Q: What does r2SCAN give for an O atom (bonded to 2 Ga and 2 Zn; 2.66 Å from the defect) at an O vacancy holding one H (charge -1; as H on metal; the missing O was bonded to 1 In and 3 Zn; nearest metals In at 1.6 Å, In at 1.8 Å, Zn at 2.0 Å, Zn at 3.6 Å and In at 3.9 Å) in amorphous InGaZnO₄ generated with a cooling rate of 270 K/ps (remark: not checked against measurements; a learned potential made the glass; metals trap two of the electrons, and in HSE06 such forms are almost never as stable as charge +1; includes a lasting rearrangement of the glass; without the cell's charged background, about 0.2 eV higher per unit of positive charge; with the core hole its sign may differ)?
A: The initial-state ΔBE(O 1s) vs. the O mean in the defect-free film is 0.05 eV and the O 1s binding energy shift without final-state effects, relative to the same atom in the absence of the defect is 0.19 eV.